First-principles data

Calculations on Ga3In2P4As [Cm] (P = 4 GPa) with hybrid DFT (HSE06) yield a unit-cell parameter a of 13.08 Å, a cell parameter along the b axis of 3.934 Å, a c of 9.694 Å, a crystal density of 4.866 g/cm^3, a nearest-neighbor distance averaged over all atoms of 2.377 Å and a shortest Ga–neighbor distance in the first coordination shell of 2.323 Å.